| compound | symmetry | case | theory | electron work function [eV] |
|---|---|---|---|---|
| (210) NbPtSi surface | Pnma | terminated by Si over Nb | r2SCAN | 4.66 |
| (100) P₆Pd₂₀Y₃ surface | Fm3̄m | terminated by YPd₄P₄ over 4 Pd | r2SCAN | 4.42 |
| (201̄) Ni₅Sb₂ surface | C2/m | terminated by NiSb over Ni₃Sb | r2SCAN | 4.58 |
| (001) BiO₂Sm₂ surface | I4/mmm | terminated by Sm over 2 O | r2SCAN | 3.85 |
| (111) MgCu2-type Al₂Gd surface | - | terminated by a half-occupied layer of Gd over Al | r2SCAN | 3.44 |
| (001) CaBe2Ge2-type As₂LaNi₂ surface | - | terminated by La over As | r2SCAN | 2.27 |
| (001) AlTe₄Y₅ surface | I4/m | terminated by AlTe4Y5 over AlTe4Y5 | r2SCAN+rVV10 | 3.25 |
| (0001) CuDyPb surface | P6₃mc | terminated by Cu over Pb | r2SCAN | 4.78 |